| Formula | Space group | System | Theory | Result |
|---|---|---|---|---|
| WPtS2Se2 | Cm | - | HSE06+D3(BJ) | electronic DOS in a window of about ±0.2 eV centered on the Fermi energy 0.321 states/eV per atom |
| rhombohedral Mg4RhPd2Ag | #166 | +1% biaxial strain in the (0001) plane | GGA-PBEsol | electronic DOS in a window of about ±0.2 eV centered on the Fermi energy 0.424 states/eV per atom; strain energy 2.058 meV per atom; half-trace of the in-plane stress tensor (compression negative) 2.099 GPa |
| tetragonal WMn2Ge | #123 | - | rSCAN | electronic DOS in a window of about ±0.2 eV centered on the Fermi energy 0.306 states/eV per atom; average electron speed at the Fermi level 4.183 10⁵ m/s; Hill shear modulus 107.7 GPa; Hill Young's modulus EH 285.2 GPa; C11 447.6 GPa; C12 185.9 GPa |
| trigonal Ta5NbC3 | #157 | on the lattice of Hf5NbC3 | SCAN+rVV10 | electronic DOS in a window of about ±0.2 eV centered on the Fermi energy 0.274 states/eV per atom |
| BaSrMnZn2As2O2 | I4mm | +0.5% biaxial strain in the (001) plane | GGA-PBEsol | electronic DOS in a window of about ±0.2 eV centered on the Fermi energy 0.356 states/eV per atom; spin polarization P close to the Fermi level -74.18 %; maximum atom-resolved spin moment 3.971 Bohr magnetons; strain energy 0.371 meV per atom; half-trace of the in-plane stress tensor (compression negative) 0.677 GPa |
| V2Cu | Fmmm | - | HSE | electronic DOS in a window of about ±0.2 eV centered on the Fermi energy 0.515 states/eV per atom; average electron speed at the Fermi level 4.955 10⁵ m/s |
| monoclinic TaNb3As2P2 | #5 | - | WC | electronic DOS in a window of about ±0.2 eV centered on the Fermi energy 0.150 states/eV per atom |
| monoclinic Y4Co4InGa | #5 | spins ferromagnetic | rMS-RPBEl | electronic DOS in a window of about ±0.2 eV centered on the Fermi energy 0.646 states/eV per atom; spin polarization P close to the Fermi level 2.77 %; maximum atom-resolved spin moment 0.688 Bohr magnetons |